First-principles data

crystal; system; method; remark; result
β-Si3N4(0001) with a mixed termination of 6.0 NH2 nm⁻² and 6.0 NH nm⁻²; "etch step (*N)2(*NH)SiF + H2O(g) → (*N)2SiF(OH)···*NH2 (H2O adding across the Si-N back bond (to *NH); biaxially strained by +2%), 1.56 nm² cell"; r2SCAN+rVV10; -; "zero-point energy correction to the barrier relative to the adsorbed reactant -0.06 eV; zero-point energy correction to the TS energy with respect to the isolated reactants 0.01 eV; zero-point vibrational energy (ZPVE) correction to the pre-reaction adsorption energy 0.07 eV; zero-point term in the energy of reaction, referenced to the separated reactants 0.15 eV"
otherwise clean AlN(11-20); "reaction NH2* → NH* + H* (decomposition of an adsorbed fragment; the group's H moves to a surface N atom that is three or more bonds from its site, and its N atom bonds to a surface Al atom that is two bonds from its site) at two bonded surface atoms (Al-NH2 and N-H), 1.07 nm² cell"; r2SCAN+rVV10; -; "zero-point correction to the activation barrier -0.12 eV; zero-point correction to the reaction energy 0.00 eV"
Si(001)-(2×1)-Cl surface; "reaction SiH4(g) + Cl* → H* + SiH3Cl(g) (exchange with a surface group; the two bonds swap partners) at a surface Ge atom next to Ge, 2.36 nm² cell"; r2SCAN+rVV10; "other bonds change too; the saddle covers only a later part of the step"; "ZPE correction to the activation barrier, relative to the adsorbed state 0.00 eV; ZPE correction to the transition state energy, referenced to the separated reactants 0.03 eV"
clean Si(001)-2×1, with its top layer of As; reaction Al (adatom) + As (top layer) → Al (top layer) + As (adatom) (an adatom's exchange into the top layer), 2.36 nm² cell; r2SCAN+rVV10; -; "zero-point vibrational energy correction to the barrier height 0.00 eV; zero-point correction to ΔE_rxn 0.00 eV"
otherwise hydrogen-terminated Si(110) surface; reaction NH3(g) → NH2* + H* (dissociative adsorption) at two top atoms that surface each other across a trough (bare Si and bare Si), 1.25 nm² cell; r2SCAN+rVV10; -; "ZPE correction to the activation barrier, relative to the adsorbed state -0.15 eV; ZPE correction to the transition state energy, referenced to the separated reactants -0.04 eV; zero-point vibrational energy (ZPVE) correction to the adsorption energy of the reactant before it reacts 0.11 eV; change in the product's energy relative to the separated reactants on including ZPE -0.02 eV"
Si(001)-(2×1) with H on the surrounding sites and one subsurface C atom right under the reaction site; reaction SiH2Cl2(g) → SiH2Cl* + Cl* (dissociative adsorption) at the two atoms of one dimer (bare Si and bare Si), 2.36 nm² cell; r2SCAN+rVV10; -; "ZPE correction to the activation barrier, relative to the adsorbed state -0.01 eV; ZPE correction to the transition state energy, referenced to the separated reactants 0.00 eV; zero-point vibrational energy (ZPVE) correction to the adsorption energy of the reactant before it reacts 0.01 eV; change in the product's energy relative to the separated reactants on including ZPE 0.02 eV"
α-cristobalite SiO2(101) surface with a single-silanol density of 4.9 nm⁻²; "reaction O-SiMe2(NMe2)* + N2O → O-SiMe(NMe2)(OMe)* + N2 (oxidant's insertion; following O-H* + SiMe2(NMe2)2 → O-SiMe2(NMe2)* + HNMe2; the grafted Si is bonded to one O of the surface), 1.63 nm² cell"; r2SCAN+rVV10; -; "ZPE correction to the activation barrier, relative to the adsorbed state -0.07 eV; ZPE correction to the transition state energy, referenced to the separated reactants -0.05 eV; zero-point vibrational energy (ZPVE) correction to the adsorption energy of the reactant before it reacts 0.02 eV; zero-point vibrational energy (ZPVE) correction to the reaction energy between separated reactants and separated products 0.01 eV"
NiCl2(10-14) slab; ligand transfer Cl* + Zn(C2H5)2 → C2H5* + ZnCl(C2H5), which hands C2H5 to a top Ni atom (originally bonded to 5 Cl), 1.44 nm² cell; r2SCAN+rVV10; "its electronic state is in doubt; the saddle may be that of another motion"; "ZPE correction to the activation energy from the adsorbed state 0.01 eV; ZPE correction to the transition-state energy (vs. separated reactants) 0.00 eV"